TiNbCu [P4/nmm] by DFT (r2SCAN) -> B0 146 GPa
(0 1 0)-oriented Al₃In₂PAs₄ surface [Cm, No. 8], 8.2 Å thick layer by hybrid DFT (HSE06) -> mean nearest-neighbour (NN) spacing 2.443 Å, geometric slab thickness excluding atomic radii 6.899 Å, minimum distance between any two atoms 2.319 Å